Calculated properties

Crystal, Case, Functional, Remark, Standard Gibbs energy change at 25 °C [kJ/mol]
"aqueous conversion of [Ni(C5H7O2)2(H2O)2] (octahedral, triplet, ligand bound by 4 carbonyl O) to [Ni(C5H7O2)2(H2O)] (square pyramidal, triplet, ligand bound by 4 carbonyl O)", "balanced by liquid water; ligand, in any protonation state: acetylacetonate", r2SCAN-D4/SMD//B3LYP-D4 with no outer waters, not checked against measurements, 17.0
"aqueous conversion of [Co(C3H4N2)(H2O)5]³⁺ (octahedral, singlet, ligand bound by 1 ring N, protonated at ring N) to [Co(C3H4N2)(H2O)5]³⁺ (octahedral, quintet, ligand bound by 1 ring N, protonated at ring N)", "ligand, in any protonation state: imidazole", r2SCAN-D4/SMD//B3LYP-D4 with no outer waters, not checked against measurements; a species may have a lower form, 38.0
"aqueous conversion of [Fe(C8H4O4)(H2O)4]⁺ (octahedral, sextet, ligand bound by 2 carboxyl O) to [Fe(C8H5O4)(OH)(H2O)4]⁺ (octahedral, sextet, ligand bound by 1 carboxyl O, protonated at carboxyl O)", "balanced by liquid water; ligand, in any protonation state: phthalate", LC-ωPBE-D3(BJ)/SMD//B3LYP-D4 with no outer waters, not checked against measurements, 11.3
"aqueous conversion of [Zr(C3H2O4)2(OH)(H2O)2]⁻ (pentagonal bipyramidal, singlet, ligand bound by 4 carboxyl O) to [Zr(C3H2O4)(C3H3O4)(OH)2]⁻ (octahedral, singlet, ligand bound by 4 carboxyl O, protonated at carboxyl O)", "balanced by liquid water; ligand, in any protonation state: malonate", r2SCAN-D4/SMD//B3LYP-D4 with no outer waters, not checked against measurements, 17.6
"aqueous conversion of [Mg(C2H3O2)(OH)(H2O)4] (octahedral, singlet, ligand bound by 1 carboxyl O) to [Mg(C2H3O2)(OH)(H2O)3] (octahedral, singlet, ligand bound by 2 carboxyl O)", "balanced by liquid water; ligand, in any protonation state: acetate", r2SCAN-D4/SMD//B3LYP-D4 with no outer waters, not checked against measurements, 1.1
"aqueous conversion of [Cr(SO4)2(H2O)4]⁻ (octahedral, quartet, ligand bound by 2 sulfuryl O) to [Cr(SO4)2(H2O)3]⁻ (octahedral, quartet, ligand bound by 3 sulfuryl O)", "balanced by liquid water; ligand, in any protonation state: sulfate", r2SCAN-D4/SMD//B3LYP-D4 with no outer waters, not checked against measurements, 5.4
"aqueous conversion of [In(CN)(H2O)5]²⁺ (octahedral, singlet, ligand bound by 1 C) to [In(CN)(H2O)6]²⁺ (pentagonal bipyramidal, singlet, ligand bound by 1 C)", "balanced by liquid water; ligand, in any protonation state: cyanide", r2SCAN-D4/SMD//B3LYP-D4 with no outer waters, not checked against measurements, 14.4
"aqueous conversion of [Fe(C2H3O2)3(H2O)3] (octahedral, sextet, ligand bound by 3 carboxyl O) to [Fe(C2H3O2)3(H2O)] (octahedral, sextet, ligand bound by 5 carboxyl O)", "balanced by liquid water; ligand, in any protonation state: acetate", r2SCAN-D4/SMD//B3LYP-D4 with no outer waters, not checked against measurements, 1.6
"aqueous conversion of [Ce(C6H4O2)2(H2O)4]⁻ (distorted dodecahedral, doublet, ligand bound by 4 phenolic O) to [Ce(C6H4O2)2(H2O)3]⁻ (capped trigonal prismatic, doublet, ligand bound by 4 phenolic O)", "balanced by liquid water; ligand, in any protonation state: catecholate", r2SCAN-D4/SMD//B3LYP-D4 with no outer waters, "not checked against measurements; Ce's f orbital was held fixed, which can move it by several kJ/mol", -5.2
"aqueous conversion of [Sr(C3H2O4)(OH)(H2O)5]⁻ (square antiprismatic, singlet, ligand bound by 2 carboxyl O) to [Sr(C3H2O4)(OH)(H2O)4]⁻ (capped trigonal prismatic, singlet, ligand bound by 2 carboxyl O)", "balanced by liquid water; ligand, in any protonation state: malonate", ωB97M-V/SMD//B3LYP-D4 with 12 explicit outer waters and a learned potential's vibrations, not checked against measurements; unsure by about 10 kJ/mol, 23.0
"aqueous conversion of [Hf(C6H4O2)(OH)(H2O)4]⁺ (pentagonal bipyramidal, singlet, ligand bound by 2 phenolic O) to [Hf(C6H4O2)(OH)(H2O)5]⁺ (dodecahedral, singlet, ligand bound by 2 phenolic O)", "balanced by liquid water; ligand, in any protonation state: catecholate", PBE0-D3(BJ)/SMD//B3LYP-D4 with no outer waters, not checked against measurements, 31.9
"aqueous conversion of [La(H2PO4)2(H2O)7]⁺ (tricapped trigonal prismatic, singlet, ligand bound by 2 phosphoryl O, protonated at phosphoryl O ×4) to [La(H2PO4)2(H2O)6]⁺ (square antiprismatic, singlet, ligand bound by 2 phosphoryl O, protonated at phosphoryl O ×4)", "balanced by liquid water; ligand, in any protonation state: phosphate", r2SCAN-D4/SMD//B3LYP-D4 with no outer waters, not checked against measurements, -4.6